{"formula": "amorphous Ga-Zn oxide (Ga:Zn = 1:1)", "case": "Ga atom (neighbours O at 1.78, 1.84 and 1.85 Å; H at 1.67 Å; nearest metal Ga at 2.76 Å; 1.67 Å from the defect) at an O vacancy holding one H (charge +1; as H on metal; the missing O was bonded to 3 Ga; nearest metals Ga at 1.7 Å, Ga at 2.0 Å, Ga at 2.7 Å, Zn at 3.2 Å and Zn at 3.2 Å)", "xc": "r2SCAN meta-GGA", "remark": "not checked against measurements; a learned potential made the glass; without the cell's charged background, about 0.2 eV higher per unit of positive charge; with the core hole its sign may differ", "initial-state Ga 1s core-level binding energy shift relative to the Ga average in the defect-free film [eV]": 0.63, "initial-state Ga 1s core-level binding energy shift relative to the same atom in the defect-free structure [eV]": 0.52}
{"formula": "a-InGaZnO4", "case": "Ga atom (bonded to 4 O; 3.59 Å from the defect) at interstitial H (charge +1; as a hydroxyl; nearest metals Zn at 2.4 Å, Zn at 2.5 Å, Zn at 2.5 Å, In at 2.7 Å and Ga at 2.9 Å)", "xc": "r2SCAN meta-GGA", "remark": "not checked against measurements; a learned potential made the glass; without the cell's charged background, about 0.2 eV higher per unit of positive charge; with the core hole its sign may differ", "initial-state Ga 1s core-level binding energy shift relative to the Ga average in the defect-free film [eV]": 0.09, "initial-state Ga 1s core-level binding energy shift relative to the same atom in the defect-free structure [eV]": 0.26}
{"formula": "amorphous In-Ga-Zn oxide (In:Ga:Zn = 1:3:6)", "case": "Ga atom (bonded to 4 O; 3.84 Å from the defect) at an O vacancy (charge 0; the missing O was bonded to 1 Ga and 3 Zn; nearest metals Zn at 1.5 Å, Ga at 1.5 Å, Zn at 2.0 Å, Zn at 2.3 Å and Zn at 3.4 Å)", "xc": "r2SCAN meta-GGA", "remark": "not checked against measurements; a learned potential made the glass; with the core hole its sign may differ", "initial-state Ga 1s core-level binding energy shift relative to the Ga average in the defect-free film [eV]": 0.39, "initial-state Ga 1s core-level binding energy shift relative to the same atom in the defect-free structure [eV]": -0.20}
{"formula": "a-InGaZnO (In:Ga:Zn = 1:4:1)", "case": "Ga atom (bonded to 5 O; to 4 O without the defect; 3.98 Å from the defect) at interstitial H (charge -1; as H on metal; nearest metals Ga at 1.6 Å, Ga at 2.5 Å, In at 2.7 Å, Ga at 2.9 Å and Ga at 3.4 Å)", "xc": "r2SCAN meta-GGA", "remark": "not checked against measurements; a learned potential made the glass; usually not the lowest form at this charge; without the cell's charged background, about 0.2 eV higher per unit of positive charge; with the core hole its sign may differ", "initial-state Ga 1s core-level binding energy shift relative to the Ga average in the defect-free film [eV]": -0.59, "initial-state Ga 1s core-level binding energy shift relative to the same atom in the defect-free structure [eV]": -0.20}
{"formula": "amorphous Ga-Zn mixed oxide with a molar Ga-to-Zn ratio of 2:1", "case": "Ga atom (bonded to 4 O; 3.02 Å from the defect) at an O vacancy (charge +2; the missing O was bonded to 2 Ga and 1 Zn; nearest metals Zn at 2.6 Å, Ga at 2.9 Å, Ga at 3.0 Å, Ga at 3.1 Å and Ga at 3.2 Å)", "xc": "r2SCAN meta-GGA", "remark": "not checked against measurements; a learned potential made the glass; without the cell's charged background, about 0.2 eV higher per unit of positive charge; with the core hole its sign may differ", "initial-state Ga 1s core-level binding energy shift relative to the Ga average in the defect-free film [eV]": 0.27, "initial-state Ga 1s core-level binding energy shift relative to the same atom in the defect-free structure [eV]": 0.21}
{"formula": "a-Ga2O3", "case": "Ga atom (with a share of the trapped electrons; neighbours O at 1.87, 1.91 and 1.95 Å; nearest metal Ga at 2.52 Å; 1.26 Å from the defect) at an O vacancy (charge 0; the missing O was bonded to 3 Ga; nearest metals Ga at 1.3 Å, Ga at 1.7 Å, Ga at 2.4 Å, Ga at 3.3 Å and Ga at 3.7 Å)", "xc": "r2SCAN meta-GGA", "remark": "not checked against measurements; a learned potential made the glass; with the core hole its sign may differ", "initial-state Ga 1s core-level binding energy shift relative to the Ga average in the defect-free film [eV]": 0.14, "initial-state Ga 1s core-level binding energy shift relative to the same atom in the defect-free structure [eV]": 0.29}
{"formula": "a-InGaZnO (In:Ga:Zn = 1:1:4)", "case": "Ga atom (bonded to 5 O; 3.67 Å from the defect) at an O vacancy holding one H (charge +1; as H on metal; the missing O was bonded to 1 In and 3 Zn; nearest metals Zn at 1.9 Å, Zn at 1.9 Å, Zn at 1.9 Å, In at 2.4 Å and Zn at 3.4 Å)", "xc": "r2SCAN meta-GGA", "remark": "not checked against measurements; a learned potential made the glass; without the cell's charged background, about 0.2 eV higher per unit of positive charge; with the core hole its sign may differ", "initial-state Ga 1s core-level binding energy shift relative to the Ga average in the defect-free film [eV]": -0.23, "initial-state Ga 1s core-level binding energy shift relative to the same atom in the defect-free structure [eV]": 0.09}
{"formula": "amorphous In-Ga-Zn oxide (In:Ga:Zn = 1:3:2)", "case": "Ga atom (bonded to 4 O; 1.90 Å from the defect) at an O vacancy (charge +2; the missing O was bonded to 3 Ga; nearest metals Ga at 1.7 Å, Ga at 1.9 Å, Zn at 3.1 Å, Zn at 3.3 Å and Ga at 3.4 Å)", "xc": "r2SCAN meta-GGA", "remark": "not checked against measurements; a learned potential made the glass; includes a lasting rearrangement of the glass; without the cell's charged background, about 0.2 eV higher per unit of positive charge; with the core hole its sign may differ", "initial-state Ga 1s core-level binding energy shift relative to the Ga average in the defect-free film [eV]": -0.17, "initial-state Ga 1s core-level binding energy shift relative to the same atom in the defect-free structure [eV]": -0.51}
{"formula": "a-InGaZnO (In:Ga:Zn = 3:2:1)", "case": "Ga atom (bonded to 4 O; 3.10 Å from the defect) at interstitial H (charge -1; as a hydroxyl; nearest metals Ga at 2.4 Å, In at 2.8 Å, In at 2.9 Å, In at 3.1 Å and Ga at 3.1 Å)", "xc": "r2SCAN meta-GGA", "remark": "not checked against measurements; a learned potential made the glass; metals trap two of the electrons, and in HSE06 such forms are almost never as stable as charge +1; includes a lasting rearrangement of the glass; without the cell's charged background, about 0.2 eV higher per unit of positive charge; with the core hole its sign may differ", "initial-state Ga 1s core-level binding energy shift relative to the Ga average in the defect-free film [eV]": 0.26, "initial-state Ga 1s core-level binding energy shift relative to the same atom in the defect-free structure [eV]": -0.01}
{"formula": "amorphous In-Ga mixed oxide with a molar In-to-Ga ratio of 3:1", "case": "Ga atom (with a share of the trapped electrons; neighbours O at 1.82, 1.88 and 2.00 Å; H at 1.55 Å; nearest metal Ga at 2.76 Å; 1.55 Å from the defect) at an O vacancy holding one H (charge -1; as H on metal; the missing O was bonded to 1 In and 2 Ga; nearest metals Ga at 1.7 Å, Ga at 1.9 Å, In at 2.0 Å, In at 3.2 Å and Ga at 3.2 Å)", "xc": "r2SCAN meta-GGA", "remark": "not checked against measurements; a learned potential made the glass; it may ionize in a larger cell; metals trap two of the electrons, and in HSE06 such forms are almost never as stable as charge +1; without the cell's charged background, about 0.2 eV higher per unit of positive charge; with the core hole its sign may differ", "initial-state Ga 1s core-level binding energy shift relative to the Ga average in the defect-free film [eV]": 0.11, "initial-state Ga 1s core-level binding energy shift relative to the same atom in the defect-free structure [eV]": -0.21}
{"formula": "amorphous In-Ga mixed oxide with a molar In-to-Ga ratio of 1:2", "case": "Ga atom (bonded to 5 O; to 6 O without the defect; 2.16 Å from the defect) at an O vacancy holding one H (charge -1; as H on metal; the missing O was bonded to 4 Ga; nearest metals Ga at 1.7 Å, Ga at 2.0 Å, Ga at 2.2 Å, Ga at 2.2 Å and Ga at 3.3 Å)", "xc": "r2SCAN meta-GGA", "remark": "not checked against measurements; a learned potential made the glass; it may ionize in a larger cell; metals trap two of the electrons, and in HSE06 such forms are almost never as stable as charge +1; without the cell's charged background, about 0.2 eV higher per unit of positive charge; with the core hole its sign may differ", "initial-state Ga 1s core-level binding energy shift relative to the Ga average in the defect-free film [eV]": 0.14, "initial-state Ga 1s core-level binding energy shift relative to the same atom in the defect-free structure [eV]": 0.26}
{"formula": "amorphous Ga-Zn mixed oxide with a molar Ga-to-Zn ratio of 5:1", "case": "Ga atom (bonded to 4 O; 3.28 Å from the defect) at interstitial H (charge -1; as a hydroxyl; nearest metals Ga at 2.6 Å, Zn at 2.7 Å, Ga at 3.1 Å, Ga at 3.2 Å and Ga at 3.3 Å)", "xc": "r2SCAN meta-GGA", "remark": "not checked against measurements; a learned potential made the glass; metals trap two of the electrons, and in HSE06 such forms are almost never as stable as charge +1; includes a lasting rearrangement of the glass; without the cell's charged background, about 0.2 eV higher per unit of positive charge; with the core hole its sign may differ", "initial-state Ga 1s core-level binding energy shift relative to the Ga average in the defect-free film [eV]": 0.34, "initial-state Ga 1s core-level binding energy shift relative to the same atom in the defect-free structure [eV]": 0.04}